Q: What does CCSD(T)//ωB97X-D3(BJ) give for the gas-phase ion-pair formation e⁻ + RuH4 → RuH3⁺ (rearranged) + H⁻ + e⁻ (remark: not checked against measurements)?
A: The thermochemical threshold at 0 K is 10.06 eV.

Task: estimate the B2GP-PLYP-D3(BJ)//ωB97X-D3(BJ) result for the gas-phase dissociative ionization e⁻ + Mo(EtCp)2 → Mo(EtCp) + EtCp⁺ + 2 e⁻ (remark: not checked against measurements; a ground state's spin is unsure).
Answer: thermochemical threshold at 0 K 13.62 eV

Q: What does ωB97M-V//ωB97X-D3(BJ) give for the gas-phase dissociative ionization e⁻ + TiOF → TiO + F⁺ + 2 e⁻ (remark: not checked against measurements)?
A: The thermochemical threshold at 0 K is 23.37 eV.

Task: estimate the ωB97M-V//ωB97X-D3(BJ) result for dissociative electron capture by gaseous CF₃CH₂ to give CF₃CH⁻ and atomic hydrogen (parent molecule: 2,2,2-trifluoroethyl radical) (remark: not checked against measurements).
Answer: thermochemical threshold at 0 K 2.76 eV

Q: What does ωB97M-V//ωB97X-D3(BJ) give for the gas-phase dissociative electron attachment e⁻ + Mo(CO)(CNMe) → Mo(CNMe)⁻ + CO (CNMe: methyl isocyanide) (remark: not checked against measurements; a ground state's spin is unsure; spin-contaminated)?
A: The thermochemical threshold at 0 K is 0.53 eV.

Task: estimate the r2SCAN-D4//ωB97X-D3(BJ) result for the gas-phase DEA pathway of W(CO)₅(OH₂) with W(CO)₄(OH₂)⁻ as the ionic fragment and CO as the neutral fragment (remark: not checked against measurements).
Answer: thermochemical threshold at 0 K 0.35 eV

Q: What does PBE0-D3(BJ)//ωB97X-D3(BJ) give for the gas-phase dissociative electron attachment e⁻ + CHF2CF2CH2F → CH2FCF2⁻ (as loosely held pieces) + CHF2 (parent molecule: 1,1,2,2,3-pentafluoropropane) (remark: not checked against measurements)?
A: The thermochemical threshold at 0 K is 1.69 eV.

Q: What does PBE0-D3(BJ)//ωB97X-D3(BJ) give for the gas-phase dissociative electron attachment e⁻ + InMe2(dmp) → InMe(dmp)⁻ + CH3 (dmp: 3-dimethylaminopropyl) (remark: not checked against measurements)?
A: The thermochemical threshold at 0 K is 1.92 eV.

Task: estimate the ωB97M-V//ωB97X-D3(BJ) result for the ionizing collision of an electron with a free Hf(CF₃)Cl₃ molecule producing Hf(CF₃)Cl₂ + Cl⁺ + 2e (remark: not checked against measurements).
Answer: thermochemical threshold at 0 K 18.39 eV

Task: estimate the r2SCAN-D4//ωB97X-D3(BJ) result for the gas-phase dissociative electron attachment e⁻ + TiCp(OH)3 → TiCp(OH)2⁻ + OH (remark: not checked against measurements; a ground state's spin is unsure).
Answer: thermochemical threshold at 0 K 4.18 eV

Q: What does r2SCAN-D4//ωB97X-D3(BJ) give for the GaCl₂(OH₂) + Cl⁻ channel of DEA to gaseous GaCl₃(OH₂) (remark: not checked against measurements)?
A: The thermochemical threshold at 0 K is 0.68 eV.

Task: estimate the B2GP-PLYP-D3(BJ)//ωB97X-D3(BJ) result for the gas-phase dissociative electron attachment e⁻ + SiHMe(OEt)2 → SiH(OEt)2⁻ + CH3 (remark: not checked against measurements).
Answer: thermochemical threshold at 0 K 2.76 eV

Task: estimate the CCSD(T)//ωB97X-D3(BJ) result for the electron-induced dipolar dissociation of gaseous TeCl₃ into Cl⁻ and TeCl₂⁺ (remark: not checked against measurements).
Answer: thermochemical threshold at 0 K 6.79 eV

Q: What does r2SCAN-D4//ωB97X-D3(BJ) give for the WH₅ + H⁻ channel of DEA to gaseous WH₆ (remark: not checked against measurements)?
A: The thermochemical threshold at 0 K is 2.04 eV.

Q: What does ωB97M-V//ωB97X-D3(BJ) give for the gas-phase ion-pair formation e⁻ + Ge(OH)(acac) → Ge(OH)⁺ + acac⁻ + e⁻ (acac: acetylacetonato) (remark: not checked against measurements)?
A: The thermochemical threshold at 0 K is 8.11 eV.

Task: estimate the PBE0-D3(BJ)//ωB97X-D3(BJ) result for the Sn(SiH₃) + H⁻ channel of DEA to gaseous SnH(SiH₃) (remark: not checked against measurements).
Answer: thermochemical threshold at 0 K 1.88 eV

Q: What does ωB97M-V//ωB97X-D3(BJ) give for the gas-phase dissociative electron attachment e⁻ + TiOBr2 → TiBr2 + O⁻ (remark: not checked against measurements; unsure, as CCSD(T) disagrees)?
A: The thermochemical threshold at 0 K is 4.75 eV.

Q: What does ωB97M-V//ωB97X-D3(BJ) give for H-atom loss on electron ionization of gaseous TaHCl₃ (products: TaCl₃⁺ + H + 2 e⁻) (remark: not checked against measurements)?
A: The thermochemical threshold at 0 K is 10.48 eV.

Task: estimate the r2SCAN-D4//ωB97X-D3(BJ) result for the gas-phase dissociative ionization e⁻ + ZrCl2Br2 → ZrCl2Br + Br⁺ + 2 e⁻ (remark: not checked against measurements).
Answer: thermochemical threshold at 0 K 16.10 eV

Q: What does PBE0-D3(BJ)//ωB97X-D3(BJ) give for the gas-phase dissociative ionization e⁻ + AuMe(PF3) → Au(PF3)⁺ + CH3 + 2 e⁻ (remark: not checked against measurements)?
A: The thermochemical threshold at 0 K is 10.52 eV.

Task: estimate the ωB97M-V//ωB97X-D3(BJ) result for the gas-phase dissociative electron attachment e⁻ + NbFCl4 → NbCl4⁻ + F (remark: not checked against measurements).
Answer: thermochemical threshold at 0 K 1.72 eV

Task: estimate the ωB97M-V//ωB97X-D3(BJ) result for dissociative electron capture by gaseous RuF(CO)₂ to give Ru(CO)₂⁻ and atomic fluorine (remark: not checked against measurements).
Answer: thermochemical threshold at 0 K 3.68 eV

Q: What does PBE0-D3(BJ)//ωB97X-D3(BJ) give for the gas-phase dissociative electron attachment e⁻ + BMe2(OSiH3) → BMe2⁻ + SiH3O (remark: not checked against measurements)?
A: The thermochemical threshold at 0 K is 6.31 eV.

Task: estimate the B2GP-PLYP-D3(BJ)//ωB97X-D3(BJ) result for the gas-phase DEA channel NbO(OH) + e⁻ → NbO + OH⁻ (remark: not checked against measurements).
Answer: thermochemical threshold at 0 K 2.95 eV

Q: What does ωB97M-V//ωB97X-D3(BJ) give for the gas-phase dissociative electron attachment e⁻ + MoOCl(NEt2) → MoO(NEt2)⁻ + Cl (remark: not checked against measurements; a ground state's spin is unsure)?
A: The thermochemical threshold at 0 K is 3.64 eV.

Q: What does r2SCAN-D4//ωB97X-D3(BJ) give for the gas-phase dissociative ionization e⁻ + HfCl4(thf) → HfCl3(thf)⁺ + Cl + 2 e⁻ (thf: tetrahydrofuran) (remark: not checked against measurements)?
A: The thermochemical threshold at 0 K is 10.48 eV.

Q: What does B2GP-PLYP-D3(BJ)//ωB97X-D3(BJ) give for the ionizing electron collision that splits a free PCl molecule to give Cl + P⁺ + 2e (remark: not checked against measurements)?
A: The thermochemical threshold at 0 K is 13.62 eV.

Q: What does r2SCAN-D4//ωB97X-D3(BJ) give for the gas-phase ion-pair formation e⁻ + PGMEA → CH3OCH2CH(O)CH3⁻ + CH3CO⁺ + e⁻ (parent molecule: 1-methoxy-2-propyl acetate) (remark: not checked against measurements)?
A: The thermochemical threshold at 0 K is 9.23 eV.

Task: estimate the ωB97M-V//ωB97X-D3(BJ) result for the gas-phase ion-pair formation e⁻ + InCp → In⁺ + Cp⁻ + e⁻ (remark: not checked against measurements).
Answer: thermochemical threshold at 0 K 7.14 eV

Task: estimate the ωB97M-V//ωB97X-D3(BJ) result for the gas-phase dissociative ionization e⁻ + SeOBr → SeBr⁺ + O + 2 e⁻ (remark: not checked against measurements).
Answer: thermochemical threshold at 0 K 12.87 eV

Task: estimate the r2SCAN-D4//ωB97X-D3(BJ) result for polar dissociation of [ZnBr₂]2(g) into ZnBr₂⁺ and ZnBr₂⁻ by electron impact (remark: not checked against measurements).
Answer: thermochemical threshold at 0 K 9.99 eV

Q: What does B2GP-PLYP-D3(BJ)//ωB97X-D3(BJ) give for the gas-phase dissociative electron attachment e⁻ + EtPO3H2 → CH3CH2P(O)OH⁻ + OH (parent molecule: ethylphosphonic acid) (remark: not checked against measurements)?
A: The thermochemical threshold at 0 K is 3.28 eV.